NaSc2AgO4 [C2/m] was studied in DFT (LDA), where its average electron effective mass equals 0.49 m₀.
A nanosheet of Br2 Nb1 Se2 [P$\bar{1}$] (2 layers) was studied in DFT-PBEsol, where its average electron effective mass equals 1.71 m₀.
Within PBE+D3, Ag3 Bi1 In2 O6 [C2/m] is found to have an average electron effective mass of 0.91 m₀.
Within DFT-PBE, Li1 Na3 S4 [P$\bar{6}$m2] is found to have an average electron effective mass of 0.43 m₀.
Within DFT (LDA), Ca1 F8 Mg1 Sr2 [I4/mmm] is found to have an average electron effective mass of 0.56 m₀.
A sheet of InAlS3 [Cm] (2 layers) was studied in PBE+D3(BJ) (remark: doubtful), where its average electron effective mass equals 0.44 m₀.
Within AM05, As1 In3 P2 [Cc] is found to have an average electron effective mass of 0.03 m₀.
Within DFT-PBEsol, Hf2 N8 Si3 Zr1 [P1] is found to have an average electron effective mass of 1.02 m₀.
A nanosheet of Bi1 Sb1 Se2 Te1 [P2/m] (1 layer) was studied in PBE+D3(BJ), where its average electron effective mass equals 0.10 m₀.
Within DFT-PBEsol, Ca2AsBr [P3m1] (remark: doubtful) is found to have an average electron effective mass of 0.28 m₀.
Within revPBE+D3(BJ), Ga1 In3 Se4 [Pm] is found to have an average electron effective mass of 0.08 m₀.
Within DFT (LDA), Al6 Ga2 Se5 Te3 [Pm] (remark: doubtful) is found to have an average electron effective mass of 0.22 m₀.
Within DFT-PBEsol, Ag1 La3 S7 Si1 [P6$_{3}$] is found to have an average electron effective mass of 0.96 m₀.
I6 Li1 Na1 O16 [P$\bar{4}$] was studied in DFT-r2SCAN (remark: doubtful), where its average electron effective mass equals 1.29 m₀.
Within DFT-r2SCAN, O4 Si1 Sn1 [Pmn2$_{1}$] is found to have an average electron effective mass of 0.32 m₀.
Ge2 O8 Sn1 Zr1 [C222] was studied in vdW-DF-C09, where its average electron effective mass equals 0.36 m₀.
Within optB88-vdW, a nanosheet of Ga1 In1 S2 [P6$_{3}$mc] (4 layers) is found to have an average electron effective mass of 0.21 m₀.
Within PBE+D3(BJ), a nanosheet of Mo1 Se1 Te1 [P6$_{3}$mc] (1 layer) (remark: doubtful) is found to have an average electron effective mass of 0.61 m₀.
Within DFT-PBE, Mg1 O5 Si1 Sn1 [Amm2] is found to have an average electron effective mass of 0.34 m₀.
A nanosheet of Pt1 S8 Sn2 Zr1 was studied in DFT-PBEsol (remark: doubtful), where its average electron effective mass equals 0.40 m₀.
Cd2 Cl5 I1 Mg4 P2 [I4/mmm] was studied in DFT-PBE, where its average electron effective mass equals 0.19 m₀.
Cd3 S1 Se1 Te1 [Cm] was studied in DFT-r2SCAN, where its average electron effective mass equals 0.11 m₀.
Within rev-vdW-DF2, a sheet of 2H-MoTe2 [P63/mmc] (1 layer) is found to have an average electron effective mass of 0.58 m₀.
Within DFT-PBE, Hf2 O8 Sn1 Zr1 [I$\bar{4}$2m] is found to have an average electron effective mass of 0.86 m₀.
Within DFT-PBE, Hg1 Mg2 Te4 Zn1 [C2] is found to have an average electron effective mass of 0.11 m₀.
Within DFT-r2SCAN, Ge1 Lu1 Nb1 O8 Si1 [I$\bar{4}$m2] is found to have an average electron effective mass of 2.58 m₀.
A sheet of 2H-PbI2 [P-3m1] (1 layer) was studied in DFT (LDA), where its average electron effective mass equals 0.25 m₀.
Br3 Cl3 Cs2 Ge1 Sn1 [Pmmm] was studied in PBE+D3, where its average electron effective mass equals 0.13 m₀.
Within DFT-PBEsol, O8 Si2 Sn1 Ti1 [P3m1] is found to have an average electron effective mass of 1.01 m₀.
A sheet of Sn3SSe5 [Cm] (2 layers) was studied in PBE+D3(BJ) (remark: doubtful), where its average electron effective mass equals 0.32 m₀.
O8 Si1 Sn1 Ti1 Zr1 [P$\bar{1}$] was studied in optB88-vdW (remark: doubtful), where its average electron effective mass equals 1.96 m₀.
Within LAK, Hf1 S4 Sn1 [Imma] is found to have an average electron effective mass of 0.46 m₀.